Simulation summary

Crystal; Space group; System; Method; Electron affinity [eV]
Ba5Se4S (001) surface; Immm, orthorhombic; terminated by half a plane of BaSe over BaSe and BaS, from the bulk band edges; r2SCAN+rVV10; 2.31